Calculated properties

With DFT (r2SCAN), we obtain for an O atom (bonded to 2 In and 2 Zn; 3.86 Å from the defect) at interstitial H (charge -1; as a hydroxyl; nearest metals Ga at 2.5 Å, In at 2.7 Å, Zn at 3.0 Å, In at 3.4 Å and In at 3.5 Å) in amorphous phase of InGaZnO₄ (270 K/ps quench) (remark: such values missed their lab check; a learned potential made the glass; it may ionize in a larger cell; metals trap two of the electrons, and in HSE06 such forms are almost never as stable as charge +1) a NQCC C_Q for ¹⁷O of -1.11 MHz and a quadrupolar asymmetry of 0.67.
With HSE06 on r²SCAN geometries, we obtain for an O atom (bonded to 2 In and 2 Zn; 3.42 Å from the defect) at an O vacancy holding one H (charge +1; as H on metal; the missing O was bonded to 2 In and 1 Zn; nearest metals Zn at 1.9 Å, In at 1.9 Å, In at 2.1 Å, Zn at 3.4 Å and Zn at 3.5 Å) in amorphous In-Zn oxide (In:Zn = 1:1) (remark: such values missed their lab check; a learned potential made the glass; the sign means little, as η is near 1) a NQCC C_Q for ¹⁷O of 2.85 MHz.
With r²SCAN with semicore states, we obtain for an O atom (bonded to 2 Ga and 1 Zn at 1.79 to 1.96 Å) in amorphous indium gallium zinc oxide with an atomic ratio of In:Ga:Zn = 1:3:6 (melt-quench model no. 1, without defects) (remark: such values missed their lab check; a learned potential made the glass) a NQCC C_Q for ¹⁷O of 4.91 MHz.
With HSE06 on r²SCAN geometries, we obtain for an O atom (bonded to 4 Ga; 3.69 Å from the defect) at interstitial H (charge -1; as H on metal; nearest metals Ga at 1.5 Å, Ga at 2.9 Å, Ga at 2.9 Å, Ga at 3.0 Å and Ga at 3.3 Å) in amorphous Ga₂O₃ (remark: such values missed their lab check; a learned potential made the glass; usually not the lowest form at this charge) a NQCC C_Q for ¹⁷O of -4.63 MHz.
Calculations on an O atom (bonded to 4 In; 3.49 Å from the defect) at interstitial H (charge +1; as a hydroxyl; nearest metals Zn at 2.4 Å, In at 2.6 Å, Ga at 2.6 Å, In at 2.7 Å and In at 2.8 Å) in amorphous indium gallium zinc oxide with an atomic ratio of In:Ga:Zn = 10:1:1 with DFT (r2SCAN) (remark: such values missed their lab check; a learned potential made the glass) yield a NQCC C_Q for ¹⁷O of 2.42 MHz and a quadrupolar asymmetry of 0.71.
With DFT (r2SCAN), we obtain for an O atom (bonded to 3 In and 1 Zn; 3.40 Å from the defect) at interstitial H (charge +1; as a hydroxyl; nearest metals In at 2.6 Å, In at 2.7 Å, In at 2.8 Å, Ga at 2.8 Å and In at 2.9 Å) in amorphous indium gallium zinc oxide with an atomic ratio of In:Ga:Zn = 3:1:2 (remark: such values missed their lab check; a learned potential made the glass) a NQCC C_Q for ¹⁷O of 1.90 MHz and a quadrupolar asymmetry of 0.86.
With LAK on r²SCAN geometries, we obtain for an O atom (of a hydroxyl; neighbours Zn at 1.99 Å (which has 4 O), Zn at 2.19 Å (5 O), In at 2.28 Å (6 O); H at 0.969 Å; 0.97 Å from the defect) at interstitial H (charge -1; as a hydroxyl; nearest metals Zn at 2.4 Å, Zn at 2.5 Å, In at 2.7 Å, Zn at 2.8 Å and Zn at 3.3 Å) in amorphous In-Ga-Zn oxide (In:Ga:Zn = 1:1:2) (remark: such values missed their lab check; a learned potential made the glass; metals trap two of the electrons, and in HSE06 such forms are almost never as stable as charge +1; includes a lasting rearrangement of the glass) a NQCC C_Q for ¹⁷O of -6.74 MHz and a quadrupolar asymmetry of 0.62.
With DFT (r2SCAN), we obtain for an O atom (bonded to 2 Ga and 1 Zn; 2.53 Å from the defect) at an O vacancy holding two H (charge +2; as one H on metal and a hydroxyl; the missing O was bonded to 2 Ga and 1 Zn; nearest metals Ga at 1.4 Å, Zn at 1.9 Å, Ga at 2.3 Å, Zn at 3.6 Å and Zn at 3.6 Å) in amorphous Ga-Zn oxide (Ga:Zn = 1:5) (remark: such values missed their lab check; a learned potential made the glass; includes a lasting rearrangement of the glass) a NQCC C_Q for ¹⁷O of 5.57 MHz and a quadrupolar asymmetry of 0.14.
With HSE06 on r²SCAN geometries, we obtain for an O atom (bonded to 3 In and 1 Zn; 3.65 Å from the defect) at interstitial H (charge -1; as a hydroxyl; nearest metals Ga at 2.7 Å, Zn at 2.7 Å, In at 2.9 Å, In at 2.9 Å and In at 3.1 Å) in amorphous indium gallium zinc oxide with an atomic ratio of In:Ga:Zn = 2:2:1 (remark: such values missed their lab check; a learned potential made the glass; metals trap two of the electrons, and in HSE06 such forms are almost never as stable as charge +1) a NQCC C_Q for ¹⁷O of 1.32 MHz.
Calculations on an O atom (bonded to 1 In, 2 Ga and 1 Zn at 1.89 to 2.26 Å) in amorphous indium gallium zinc oxide with an atomic ratio of In:Ga:Zn = 1:2:1 (melt-quench model no. 4, without defects) with DFT (r2SCAN) (remark: such values missed their lab check; a learned potential made the glass) yield a NQCC C_Q for ¹⁷O of 3.93 MHz and a quadrupolar asymmetry of 0.34.
With HSE06 on r²SCAN geometries, we obtain for an O atom (bonded to 3 Ga; 2.45 Å from the defect) at an O vacancy holding two H (charge 0; as two H on metals; the missing O was bonded to 4 Ga; nearest metals Ga at 1.6 Å, Ga at 2.1 Å, Ga at 2.3 Å, Ga at 2.3 Å and Ga at 3.2 Å) in amorphous indium gallium oxide with an atomic In:Ga ratio of 1:2 (remark: such values missed their lab check; a learned potential made the glass) a NQCC C_Q for ¹⁷O of 5.77 MHz.
With LAK on r²SCAN geometries, we obtain for an O atom (bonded to 3 In and 2 Zn; 3.04 Å from the defect) at interstitial H (charge +1; as a hydroxyl; nearest metals In at 2.5 Å, In at 2.6 Å, In at 2.7 Å, In at 2.7 Å and In at 3.0 Å) in amorphous indium gallium zinc oxide with an atomic ratio of In:Ga:Zn = 5:1:3 (remark: such values missed their lab check; a learned potential made the glass) a NQCC C_Q for ¹⁷O of 1.37 MHz.